Calculated properties

compound & space group & system & method & remark & result \\
\hline
isolated neutral Ca–Ni atom pair & - & lowest state found, impact parameter b = 0, vs. E$_{cm}$ & scalar-relativistic LDA & not checked against measurements & r$_{min}$ at 1000 eV 0.506 Å; r$_{min}$ at 3000 eV 0.339 Å \\
the gas-phase dissociative ionization e⁻ + TiI4 → TiI3⁺ + I + 2 e⁻ & - & - & PBE0-D3(BJ)//ωB97X-D3(BJ) & not checked against measurements; includes a large, rough spin-orbit shift & 0 K thermochemical threshold energy 10.73 eV \\
amorphous InGaZnO$_{4}$ with a low mass density of 4.75 g cm⁻³ & - & O atom (bonded to 2 In and 2 Zn; 2.88 Å from the defect) at an O vacancy holding two H (charge 0; as two H on metals; the missing O was bonded to 1 In and 3 Zn; nearest metals Zn at 1.9 Å, In at 2.0 Å, Zn at 2.1 Å, Zn at 2.9 Å and Zn at 3.1 Å) & HSE06 on r2SCAN geometries & such values missed their lab check; a learned potential made the glass & ¹⁷O C_Q -3.15 MHz \\
surface-bound H$_{2}$O on (10$\bar{1}$1)-oriented hexagonal MoSi$_{2}$ with silicon termination & - & - & rev-vdW-DF2 & - & shortest interfacial O–Si bond, adsorbate O to surface Si 2.05 Å; O–H bond length in the adsorbate 0.99 Å \\
aqueous conversion of [Co(C6H5O7)(OH)(H2O)2]²⁻ (distorted octahedral, quartet, ligand bound by 1 alcohol OH and 2 carboxyl O, protonated at coordinated alcohol O) to [Co(C6H5O7)(OH)(H2O)]²⁻ (trigonal bipyramidal, quartet, ligand bound by 1 alcohol OH and 2 carboxyl O, protonated at coordinated alcohol O) & - & balanced by liquid water; ligand, in any protonation state: citrate & r2SCAN-D4/SMD//B3LYP-D4 with no outer waters & not checked against measurements & standard Gibbs free energy change at 25 °C -6.6 kJ mol⁻¹ \\
breakup of the free negative ion MoOS$_{2}$⁻ into MoOS⁻ and S fragments & - & - & ωB97M-V//ωB97X-D3(BJ) & not checked against measurements; unsure, as CCSD(T) disagrees & ΔE of dissociation at 0 K 5.20 eV \\
reaction Ru(cymene)(tmm)* → Ru(CH2C(CH)CH2)(cymene)* + H* on Ru(0001) precovered with 10.1 H per nm² & - & 1.59 nm² cell, cymene: p-cymene, tmm: trimethylenemethane & harmonic transition-state theory on RPBE//rev-vdW-DF2 & the search may have missed a lower arrangement of the layer; any barrier to entering the layer is left out; may be too fast, as any rise to the separated fragments isn't counted & log10 of the reactive sticking coefficient at 300 °C, neglecting site blocking by the layer -18.7 \\
B2 RhGa & Pm-3m & r2SCAN structure & LAK & - & resistivity–mean free path product, constant-λ approximation 14.8 ×10⁻¹⁶ Ω m² \\
porous organosilicate glass (SiCOH) with two methyl groups to three Si (modelled as Si27C18O45H54) & - & one Xe atom, at one cell's bottleneck, centred 2.52 Å from the nearest atom of the undisturbed glass, closest contact Xe to H 3.04 Å & PBE0-D3(BJ) on r2SCAN+rVV10 geometries & not checked against measurements; the glass is a bond-switching model; the top is approximate, as no saddle converged & activation energy of permeability (peak of the lowest-barrier path across the glass, gas-phase reference) -0.18 eV; diffusion barrier (highest point on the lowest-barrier path through the glass, relative to the lowest-energy site) 0.10 eV \\
gas-phase reaction Si(nPr)(OMe)3 → SiH(OMe)3 + propene & - & - & transition-state theory on r2SCAN-D4//PBE0-D3(BJ) & not checked against measurements & log10 of the high-pressure-limit rate constant in s⁻¹ at 200 °C -21.5; log10 of the high-pressure-limit rate constant in s⁻¹ at 300 °C -15.5; log10 of the high-pressure-limit rate constant in s⁻¹ at 400 °C -11.2 \\
gaseous Hnacnac⁺ & - & doublet, cation of: N,N'-dimethyl-2,4-pentanediimine (enamine) & ωB97X-D3(BJ) & - & r(N–H) 1.041 Å \\
gas-phase reaction SiCl3(OMe) → SiHCl3 + HCHO & - & - & transition-state theory on r2SCAN-D4//PBE0-D3(BJ) & not checked against measurements & log10 of the high-pressure-limit rate constant in s⁻¹ at 200 °C -23.3; log10 of the high-pressure-limit rate constant in s⁻¹ at 300 °C -17.0; log10 of the high-pressure-limit rate constant in s⁻¹ at 400 °C -12.6 \\